| Crystal | Symmetry | Case | Functional | Result |
|---|---|---|---|---|
| cristobalite-type BPO₄ | No. 82 | -1.5% uniaxial deformation along [110] | RPBE | average electron effective mass 0.59 m_0 |
| CaRu2ZrO6 | R32 | at 5 GPa | DFT (PBEsol) | (V − V0)/V0 -2.429 % |
| trigonal ordered Hg₀.₅Zn₀.₅S | No. 156 | - | Stillinger-Weber (force field) | volume per atom 22.3 Å^3/atom |
| Lu2MnS4 | Fd-3m | +1.5% uniaxial strain along [110] | DFT (PBE) | largest on-site spin moment 4.674 Bohr magnetons |